| Crystal | Case | Method | Remark | Gibbs free energy barrier at 25 °C (largest rise from the reactants or any preceding minimum) [kJ/mol] |
|---|---|---|---|---|
| aqueous-phase scission of the tin–oxygen bond in Sn(OH)3-OSn(OH)3 (a molecular model for SnO2) by the F⁻ ion | 3 further explicit waters, etchant at 1 mol/L, an alternative to the lowest path found, a path on which the metal first binds the new group | ωB97M-V/C-PCM//B3LYP-D4 | this method missed its lab check; the metal has fewer neighbors than in many solids, so may react far more easily than its film; the metal may hold too few waters; ωB97M-V's barriers on metals are below measured ones; forms with a further bridge, which can be much lower, were left out | 58.5 |